an adlayer of PtCp on Pt(111) (slab area 1.69 × 10⁻¹⁴ cm² per cell) was studied in r2SCAN+rVV10//rev-vdW-DF2 (remark: not checked against measurements), where its mean reaction energy per adsorbate for forming the adlayer from Pt(s), CH4(g) and H2(g), at 5.3 nm⁻² equals 6.51 eV.
an adlayer of Cp on Al-terminated NiAl(100) (1.49 nm² cell) was studied in r2SCAN+rVV10//rev-vdW-DF2 (remark: not checked against measurements; a forced packing, past saturation), where its adlayer formation energy per adsorbate at 5.4/nm², with gaseous CH4 and H2 as reference states equals 5.95 eV.
an adlayer of Me-amd on Al/Cu-terminated θ-CuAl2(101) (1.88 nm² cell, Me-amd: N,N'-dimethylacetamidinate) was studied in rev-vdW-DF2 (remark: not checked against measurements), where its average formation energy ΔE_form per adsorbed species at 0.5 adsorbates/nm², with gaseous CH4, NH3 and H2 as references equals 2.84 eV, its average formation energy ΔE_form per adsorbed species at 1.1 adsorbates/nm², with gaseous CH4, NH3 and H2 as references equals 2.85 eV, its average formation energy ΔE_form per adsorbed species at 2.1 adsorbates/nm², with gaseous CH4, NH3 and H2 as references equals 2.90 eV, its average formation energy ΔE_form per adsorbed species at 2.7 adsorbates/nm², with gaseous CH4, NH3 and H2 as references equals 3.03 eV and its average formation energy ΔE_form per adsorbed species at 3.2 adsorbates/nm², with gaseous CH4, NH3 and H2 as references equals 3.11 eV.
Within RPBE//rev-vdW-DF2, an adlayer of SiCl on Si/Ti-terminated Ti5Si3(0001) (1.44 nm² cell) (remark: not checked against measurements; at best metastable in rev-vdW-DF2; lies above a mixture of thinner and denser layers in rev-vdW-DF2; the program warned about an electronic state) is found to have an average formation energy ΔE_form per adsorbed species at 6.3 adsorbates/nm², with gaseous SiH4, HCl and H2 as references of -0.76 eV.
an adlayer of atomic C on Al/Cu-terminated η2-CuAl(001) (axes b < c < a) (1.23 nm² cell) was studied in RPBE//rev-vdW-DF2 (remark: not checked against measurements; the surface itself rearranges), where its adlayer formation energy per adsorbate at 8.1/nm², with gaseous CH4 and H2 as reference states equals 2.57 eV and its adlayer formation energy per adsorbate at 10.6/nm², with gaseous CH4 and H2 as reference states equals 2.93 eV.
an adlayer of Cp on Al-terminated D023-ZrAl3(110) (slab area 2.45 × 10⁻¹⁴ cm² per cell) was studied in optB88-vdW//rev-vdW-DF2 (remark: not checked against measurements), where its adlayer formation energy per adsorbate at 0.4/nm², with gaseous CH4 and H2 as reference states equals 4.83 eV, its adlayer formation energy per adsorbate at 0.8/nm², with gaseous CH4 and H2 as reference states equals 4.83 eV, its adlayer formation energy per adsorbate at 2.0/nm², with gaseous CH4 and H2 as reference states equals 4.85 eV, its adlayer formation energy per adsorbate at 2.4/nm², with gaseous CH4 and H2 as reference states equals 4.89 eV, its adlayer formation energy per adsorbate at 2.9/nm², with gaseous CH4 and H2 as reference states equals 4.94 eV and its adlayer formation energy per adsorbate at 3.3/nm², with gaseous CH4 and H2 as reference states equals 5.06 eV.
an adlayer of MoCp on Si-terminated Mo5Si3(110) (slab area 1.01 × 10⁻¹⁴ cm² per cell) was studied in rev-vdW-DF2 (remark: not checked against measurements; at best metastable in rev-vdW-DF2; a forced packing, past saturation; the program warned about an electronic state), where its mean reaction energy per adsorbate for forming the adlayer from Mo(s), CH4(g) and H2(g), at 6.0 nm⁻² equals 6.40 eV.
Within rev-vdW-DF2, an adlayer of EtCp on Al-terminated Ni2Al3(10-11) (slab area 1.21 × 10⁻¹⁴ cm² per cell) (remark: not checked against measurements) is found to have an adlayer formation energy per adsorbate at 0.8/nm², with gaseous CH4 and H2 as reference states of 5.29 eV, an adlayer formation energy per adsorbate at 1.7/nm², with gaseous CH4 and H2 as reference states of 5.42 eV, an adlayer formation energy per adsorbate at 2.5/nm², with gaseous CH4 and H2 as reference states of 5.55 eV, an adlayer formation energy per adsorbate at 3.3/nm², with gaseous CH4 and H2 as reference states of 5.91 eV and an adlayer formation energy per adsorbate at 4.1/nm², with gaseous CH4 and H2 as reference states of 6.20 eV.
Within r2SCAN+rVV10//rev-vdW-DF2, HCOO overlayer on Rh(100) (slab area 1.16 × 10⁻¹⁴ cm² per cell) is found to have an average formation energy ΔE_form per adsorbed species at 0.9 adsorbates/nm², with gaseous H2O, CH4 and H2 as references of 1.09 eV, an average formation energy ΔE_form per adsorbed species at 2.6 adsorbates/nm², with gaseous H2O, CH4 and H2 as references of 1.06 eV, an average formation energy ΔE_form per adsorbed species at 4.3 adsorbates/nm², with gaseous H2O, CH4 and H2 as references of 1.04 eV, an average formation energy ΔE_form per adsorbed species at 5.2 adsorbates/nm², with gaseous H2O, CH4 and H2 as references of 1.03 eV, an average formation energy ΔE_form per adsorbed species at 6.9 adsorbates/nm², with gaseous H2O, CH4 and H2 as references of 1.06 eV and an average formation energy ΔE_form per adsorbed species at 7.7 adsorbates/nm², with gaseous H2O, CH4 and H2 as references of 1.37 eV.